Computed values

formula; symmetry; method; remark; result
Zr2TiO6; P-62m; DFT-HSE06; -; calculated direct band gap 2.80 eV
tetragonal Al17BeFe9; I4mm; DFT-r2SCAN; -; V/N 13 Å³/atom
NiRuCl6; R-3; r2SCAN+U+rVV10; the magnetic order is undecided; net magnetization 0.0 Bohr magnetons per atom
monoclinic Ta2ZnMgLiN5; Cc; DFT-r2SCAN; -; net magnetization 0.0 Bohr magnetons per atom
PbY2ZrO6; R3; DFT-HSE06; -; calculated direct band gap 4.10 eV
cubic TcReNaKO6; F-43m; a learned potential, on a structure that the potential relaxed and DFT didn't; -; "MLIP-relaxed volume (no DFT relaxation) 11.46 Å³/atom; formation energy from a machine-learning potential on its own relaxed structure without DFT relaxation -1.764 eV/atom; MLP-predicted formation energy with respect to competing phases for a structure relaxed by the MLP only, without DFT 50 meV per atom"
Cu2Se; P43212; derived from r2SCAN and from the RPA on formation and cohesion (on r2SCAN's orbitals); -; RPA correction to the DFT formation energy -0.07 eV/atom
orthorhombic Cu2Se3; Cmc21; HSE06+D3; -; calculated VBM–CBM gap 0.0 eV
Ti3TcO8; C222; DFT-r2SCAN; -; ΔEf -2.9 eV/atom
monoclinic Al2N; Pc; DFT-r2SCAN; -; V/N 13 Å³/atom
Co2GeO4; I-42d; DFT-r2SCAN; -; net magnetization 0.0 Bohr magnetons per atom
rhombohedral Ba5Ti4GeB10O30; R-3; r2SCAN+rVV10; -; calculated VBM–CBM gap 3.0 eV